r2SCAN+U predicts that denningite-type CuMnTe$_4$O$_{10}$ has an electrons per atom (filled shells, Te 5p) of 1.9, a band centre from the valence band top (filled shells, Te 5p) of -4.72 eV, an electrons per atom (filled shells, O 2p) of 5.0 and a band centre from the valence band top (filled shells, O 2p) of -3.39 eV.
r2SCAN+U predicts that C1 K3 Ni1 O7 P1 in Pmmn has an electrons per atom (filled shells, K 3p) of 6.0, a band centre from the valence band top (filled shells, K 3p) of -11.79 eV, an electrons per atom (filled shells, Ni 3d) of 8.2, a band centre from the valence band top (filled shells, Ni 3d) of -2.36 eV, an electrons per atom (filled shells, C 2p) of 1.4 and a band centre from the valence band top (filled shells, C 2p) of -5.95 eV.
r2SCAN gives Fe1 Zn4 Zr1 in F$\bar{4}$3m an electrons per atom (filled shells, Zr 4d) of 3.7, a band centre from the Fermi level (filled shells, Zr 4d) of -2.16 eV, an electrons per atom (filled shells, Fe 3d) of 6.9, a band centre from the Fermi level (filled shells, Fe 3d) of -2.21 eV, an electrons per atom (filled shells, Zn 3d) of 9.9 and a band centre from the Fermi level (filled shells, Zn 3d) of -7.82 eV.
r2SCAN+rVV10 predicts that Cu1 Mn1 Te4 in P2$_1$/c has an electrons per atom (filled shells, Cu 3d) of 9.7, a band centre from the Fermi level (filled shells, Cu 3d) of -2.69 eV, an electrons per atom (filled shells, Mn 3d) of 5.4, a band centre from the Fermi level (filled shells, Mn 3d) of -3.55 eV, an electrons per atom (filled shells, Te 5s) of 1.9 and a band centre from the Fermi level (filled shells, Te 5s) of -11.67 eV.
r2SCAN+rVV10 predicts that C$_7$H$_4$BClF$_3$KO in P2$_1$/c has an electrons per atom (filled shells, C 2p) of 2.7, a band centre from the valence band top (filled shells, C 2p) of -4.75 eV, an electrons per atom (filled shells, O 2p) of 4.6, a band centre from the valence band top (filled shells, O 2p) of -3.32 eV, an electrons per atom (filled shells, Cl 3p) of 5.1 and a band centre from the valence band top (filled shells, Cl 3p) of -3.13 eV.
r2SCAN predicts that Na2AgPbF6 in R3 has an electrons per atom (filled shells, Ag 4d) of 9.7, a band centre from the Fermi level (filled shells, Ag 4d) of -1.62 eV, an electrons per atom (filled shells, Pb 6s) of 1.6, a band centre from the Fermi level (filled shells, Pb 6s) of -5.68 eV, an electrons per atom (filled shells, Pb 6p) of 0.7 and a band centre from the Fermi level (filled shells, Pb 6p) of -4.62 eV.
r2SCAN gives MgMnTiS4 in Imma an electrons per atom (filled shells, Mn 3d) of 5.2, a band centre from the Fermi level (filled shells, Mn 3d) of -3.20 eV, an electrons per atom (filled shells, Ti 3d) of 2.5, a band centre from the Fermi level (filled shells, Ti 3d) of -3.46 eV, an electrons per atom (filled shells, S 3p) of 5.0 and a band centre from the Fermi level (filled shells, S 3p) of -3.44 eV.
r2SCAN predicts that Ge1 Sc1 Zn1 in Pnma has an electrons per atom (filled shells, Sc 3d) of 2.0, a band centre from the Fermi level (filled shells, Sc 3d) of -2.05 eV, an electrons per atom (filled shells, Zn 3d) of 9.9, a band centre from the Fermi level (filled shells, Zn 3d) of -8.00 eV, an electrons per atom (filled shells, Ge 4s) of 1.5 and a band centre from the Fermi level (filled shells, Ge 4s) of -9.42 eV.
r2SCAN gives Ag1 In1 Sn1 in Ima2 an electrons per atom (filled shells, Ag 4d) of 9.8, a band centre from the Fermi level (filled shells, Ag 4d) of -5.51 eV, an electrons per atom (filled shells, In 5s) of 1.4, a band centre from the Fermi level (filled shells, In 5s) of -5.00 eV, an electrons per atom (filled shells, In 5p) of 1.9 and a band centre from the Fermi level (filled shells, In 5p) of -3.71 eV.
r2SCAN predicts that cadmium aluminum selenide in Fd$\bar{3}$m has an electrons per atom (filled shells, Cd 4d) of 10, a band centre from the valence band top (filled shells, Cd 4d) of -7.97 eV, an electrons per atom (filled shells, Al 3p) of 1.7, an electrons per atom (filled shells, Se 4p) of 4.7 and a band centre from the valence band top (filled shells, Se 4p) of -2.24 eV.
r2SCAN predicts that Co1 Ir2 in Pnma has an electrons per atom (filled shells, Co 3d) of 7.7, a band centre from the Fermi level (filled shells, Co 3d) of -2.66 eV, an electrons per atom (filled shells, Ir 5d) of 7.9 and a band centre from the Fermi level (filled shells, Ir 5d) of -3.77 eV.
r2SCAN predicts that ZrNi4Ru in F-43m has an electrons per atom (filled shells, Zr 4d) of 3.1, a band centre from the Fermi level (filled shells, Zr 4d) of -2.70 eV, an electrons per atom (filled shells, Ni 3d) of 8.8, a band centre from the Fermi level (filled shells, Ni 3d) of -2.20 eV, an electrons per atom (filled shells, Ru 4d) of 7.4 and a band centre from the Fermi level (filled shells, Ru 4d) of -2.23 eV.
r2SCAN+U predicts that CuHgZnF6 in C2/c has an electrons per atom (filled shells, Cu 3d) of 9.1, a band centre from the valence band top (filled shells, Cu 3d) of -2.85 eV, an electrons per atom (filled shells, Hg 5d) of 9.9, a band centre from the valence band top (filled shells, Hg 5d) of -4.07 eV, an electrons per atom (filled shells, Zn 3d) of 10 and a band centre from the valence band top (filled shells, Zn 3d) of -3.35 eV.
r2SCAN gives Ni3 Sn2 Sr1 in P6$_3$/mmc an electrons per atom (filled shells, Ni 3d) of 9.0, a band centre from the Fermi level (filled shells, Ni 3d) of -1.66 eV, an electrons per atom (filled shells, Sn 5s) of 1.6, a band centre from the Fermi level (filled shells, Sn 5s) of -7.79 eV, an electrons per atom (filled shells, Sn 5p) of 3.3 and a band centre from the Fermi level (filled shells, Sn 5p) of -2.94 eV.
r2SCAN+rVV10 predicts that C$_9$H$_{15}$F$_6$N$_3$O$_3$PRe in P2$_1$ has an electrons per atom (filled shells, N 2p) of 3.7, a band centre from the valence band top (filled shells, N 2p) of -5.24 eV, an electrons per atom (filled shells, H 1s) of 0.6, a band centre from the valence band top (filled shells, H 1s) of -5.52 eV, an electrons per atom (filled shells, Re 5d) of 5.8 and a band centre from the valence band top (filled shells, Re 5d) of -1.68 eV.
r2SCAN+rVV10 predicts that chloroaniline in P2$_1$/c has an electrons per atom (filled shells, C 2p) of 2.9, a band centre from the valence band top (filled shells, C 2p) of -4.56 eV, an electrons per atom (filled shells, H 1s) of 0.7, a band centre from the valence band top (filled shells, H 1s) of -5.54 eV, an electrons per atom (filled shells, N 2p) of 3.6 and a band centre from the valence band top (filled shells, N 2p) of -2.94 eV.
r2SCAN predicts that Ge1 Ni2 Pt1 in P4/mmm has an electrons per atom (filled shells, Ge 4p) of 2.9 and a band centre from the Fermi level (filled shells, Ge 4p) of -5.25 eV.
r2SCAN+U predicts that Fr1 Mn2 O18 P6 in C2/m has an electrons per atom (filled shells, Mn 3d) of 5.0, a band centre from the Fermi level (filled shells, Mn 3d) of -3.39 eV, an electrons per atom (filled shells, P 3p) of 1.0, a band centre from the Fermi level (filled shells, P 3p) of -7.03 eV, an electrons per atom (filled shells, O 2p) of 4.8 and a band centre from the Fermi level (filled shells, O 2p) of -4.70 eV.
r2SCAN gives Ga8 Pd4 Y1 in I4/mmm an electrons per atom (filled shells, Y 4d) of 2.1, a band centre from the Fermi level (filled shells, Y 4d) of -2.60 eV, an electrons per atom (filled shells, Pd 4d) of 9.3, a band centre from the Fermi level (filled shells, Pd 4d) of -3.91 eV, an electrons per atom (filled shells, Ga 4s) of 1.0 and a band centre from the Fermi level (filled shells, Ga 4s) of -6.94 eV.
r2SCAN predicts that In4Sn in C2/m has an electrons per atom (filled shells, Sn 5p) of 2.3 and a band centre from the Fermi level (filled shells, Sn 5p) of -3.01 eV.
r2SCAN+rVV10 gives I5 In2 K3 in C2/m an electrons per atom (filled shells, K 3p) of 6.0, a band centre from the valence band top (filled shells, K 3p) of -13.63 eV, an electrons per atom (filled shells, In 5s) of 2.0, a band centre from the valence band top (filled shells, In 5s) of -2.83 eV, an electrons per atom (filled shells, In 5p) of 1.0 and an electrons per atom (filled shells, I 5p) of 5.5.
r2SCAN predicts that Al1 Ga1 Sc4 Zn2 in R$\bar{3}$m has an electrons per atom (filled shells, Sc 3d) of 2.0, a band centre from the Fermi level (filled shells, Sc 3d) of -1.70 eV, an electrons per atom (filled shells, Zn 3d) of 9.9, a band centre from the Fermi level (filled shells, Zn 3d) of -7.40 eV, an electrons per atom (filled shells, Ga 4s) of 1.3 and a band centre from the Fermi level (filled shells, Ga 4s) of -6.63 eV.
r2SCAN+rVV10 gives Ca4 Sb3 in I$\bar{4}$3d an electrons per atom (filled shells, Sb 5s) of 1.8, a band centre from the Fermi level (filled shells, Sb 5s) of -8.24 eV, an electrons per atom (filled shells, Sb 5p) of 4.8 and a band centre from the Fermi level (filled shells, Sb 5p) of -1.31 eV.
r2SCAN+U predicts that cobalt orthoarsenate in P2$_1$/c has an electrons per atom (filled shells, Co 3d) of 7.2, a band centre from the valence band top (filled shells, Co 3d) of -2.63 eV, an electrons per atom (filled shells, As 4s) of 0.5, a band centre from the valence band top (filled shells, As 4s) of -9.59 eV, an electrons per atom (filled shells, As 4p) of 1.2 and a band centre from the valence band top (filled shells, As 4p) of -5.77 eV.
r2SCAN+U predicts that Br1 Cs2 I5 Np1 in I4mm has an electrons per atom (filled shells, Cs 5p) of 6.0, a band centre from the valence band top (filled shells, Cs 5p) of -7.48 eV, an electrons per atom (filled shells, Np 6d) of 2.3, an electrons per atom (filled shells, Np 5f) of 3.9, a band centre from the valence band top (filled shells, Np 5f) of -1.29 eV and an electrons per atom (filled shells, I 5p) of 5.4.
r2SCAN gives Ga1 N1 Ti3 in Pm$\bar{3}$m an electrons per atom (filled shells, N 2p) of 4.1 and a band centre from the Fermi level (filled shells, N 2p) of -5.78 eV.
r2SCAN predicts that Cu3 Ga2 Ti4 in C2/m has an electrons per atom (filled shells, Ga 4p) of 2.9 and a band centre from the Fermi level (filled shells, Ga 4p) of -2.93 eV.
r2SCAN gives Ga1 Ni1 Sr1 in C2/m an electrons per atom (filled shells, Ni 3d) of 9.0, a band centre from the Fermi level (filled shells, Ni 3d) of -1.71 eV, an electrons per atom (filled shells, Ga 4s) of 1.5, a band centre from the Fermi level (filled shells, Ga 4s) of -6.17 eV, an electrons per atom (filled shells, Ga 4p) of 2.6 and a band centre from the Fermi level (filled shells, Ga 4p) of -2.42 eV.
r2SCAN+rVV10 predicts that antimony thiophosphate in P2$_1$/m has an electrons per atom (filled shells, Sb 5s) of 1.9, a band centre from the valence band top (filled shells, Sb 5s) of -8.37 eV, an electrons per atom (filled shells, Sb 5p) of 2.3, an electrons per atom (filled shells, P 3p) of 2.8, an electrons per atom (filled shells, S 3p) of 4.5 and a band centre from the valence band top (filled shells, S 3p) of -2.81 eV.
r2SCAN predicts that Au6 In1 Zn8 in R$\bar{3}$ has an electrons per atom (filled shells, Au 5d) of 9.8, a band centre from the Fermi level (filled shells, Au 5d) of -5.11 eV, an electrons per atom (filled shells, Zn 3d) of 10, a band centre from the Fermi level (filled shells, Zn 3d) of -7.46 eV, an electrons per atom (filled shells, In 5s) of 1.5 and a band centre from the Fermi level (filled shells, In 5s) of -6.01 eV.
r2SCAN+rVV10 gives Tl(NO$_3$)$_3$·3H$_2$O in R$\bar{3}$ an electrons per atom (filled shells, Tl 6s) of 0.8, a band centre from the valence band top (filled shells, Tl 6s) of -6.08 eV, an electrons per atom (filled shells, Tl 6p) of 0.8, a band centre from the valence band top (filled shells, Tl 6p) of -5.01 eV, an electrons per atom (filled shells, N 2p) of 1.8 and a band centre from the valence band top (filled shells, N 2p) of -7.44 eV.
r2SCAN gives BaNiAuSn2 in P4/nmm an electrons per atom (filled shells, Sn 5s) of 1.6, a band centre from the Fermi level (filled shells, Sn 5s) of -7.29 eV, an electrons per atom (filled shells, Sn 5p) of 3.1 and a band centre from the Fermi level (filled shells, Sn 5p) of -2.54 eV.